Simulation summary

1. titanium(IV) oxide-II, erbium-on-titanium substitution, 1 out of 16: r2SCAN meta-GGA net spin magnetisation per cell 4 μB, highest spin moment of any atom 3.291 μB
2. vanadium(IV) oxyfluoride (VOF2) (P21/c), chlorine-on-oxygen substitution, 1 out of 8: r²SCAN+D3(BJ) net spin magnetisation per cell 9 μB, highest spin moment of any atom 1.451 μB
3. YScIn2N4 (P2/m), neutral missing nitrogen atom (next to 3 In, 2 Sc and 1 Y), periodic cell with 32 atoms: DFT-LDA (remark: doubtful) net spin magnetisation per cell 0.304 μB, highest spin moment of any atom 0.040 μB
4. In3Al5P8 (R3m), nickel-on-aluminum substitution (site 4 of 5), 1 out of 20: DFT (PBEsol) (remark: doubtful: the moment doesn't fit the electron count, so bands are partly filled on this k-mesh) net spin magnetisation per cell 0.792 μB, highest spin moment of any atom 0.322 μB
5. Hf3Sn2S3Se7 (P3m1), neutral missing sulfur atom (site 2 of 3), periodic cell with 45 atoms: rVV10 (remark: doubtful) net spin magnetisation per cell 0.152 μB, highest spin moment of any atom 0.022 μB
6. LiZn2AlO4 (I-42m), neutral lithium antisite on the aluminum site, periodic cell with 40 atoms: r2SCAN meta-GGA net spin magnetisation per cell 2 μB, highest spin moment of any atom 0.268 μB
7. HfZrS3Te (P2/m), antimony-on-hafnium substitution (4-fold site), 1 out of 4: r²SCAN+D3(BJ)-ATM (remark: doubtful) net spin magnetisation per cell 0.375 μB, highest spin moment of any atom 0.055 μB
8. SrCaAgBi (F-43m), neutral Bi-on-Sr antisite, 32-atom cell: r2SCAN meta-GGA (remark: doubtful: the moment doesn't fit the electron count, so bands are partly filled on this k-mesh) net spin magnetisation per cell 0.630 μB, highest spin moment of any atom 0.159 μB
9. m-zirconium(IV) oxide, antimony-on-zirconium substitution, 1 out of 16: DFT (PBEsol) net spin magnetisation per cell 1 μB, highest spin moment of any atom 0.180 μB
10. In3Ga5Se4S4 (P3m1), bromine-on-selenium substitution (site 2 of 4), 1 out of 12: MS1 (remark: doubtful: the moment doesn't fit the electron count, so bands are partly filled on this k-mesh) net spin magnetisation per cell 0.875 μB, highest spin moment of any atom 0.121 μB
11. strontium metasilicate (SrSiO3) (Pm-3m), niobium-on-silicon substitution, doped with 12.5% niobium: DFT (PBEsol) net spin magnetisation per cell 1 μB, highest spin moment of any atom 0.502 μB
12. La3CuGeS7 (P63), phosphorus-on-sulfur substitution (site 2 of 3), 1 out of 14: r2SCAN meta-GGA net spin magnetisation per cell 1 μB, highest spin moment of any atom 0.282 μB
13. B-ditantalum pentoxide, manganese-on-tantalum substitution, 1 out of 8: PBEsol+U net spin magnetisation per cell 2 μB, highest spin moment of any atom 2.384 μB
14. ScCd3InO6 (R3m), neutral Sc vacancy, 44-atom cell: r2SCAN meta-GGA net spin magnetisation per cell 3 μB, highest spin moment of any atom 0.312 μB
15. BaLa2FeS5 (I4/mcm), antimony-on-iron substitution, 1 out of 4: optB88-vdW net spin magnetisation per cell 11 μB, highest spin moment of any atom 3.086 μB
16. tristrontium diarsenide (Sr3As2) (C2/m), selenium-on-arsenic substitution, 1 out of 14: HSE06 hybrid DFT (remark: doubtful) net spin magnetisation per cell 1 μB